First-principles data

Crystal & Symmetry & Functional & Mean nearest-neighbour (NN) distance of iridium for a coordination number of 8 [Å] \\
\hline
IrNiCoSi6 & Imm2 & r2SCAN & 2.441 \\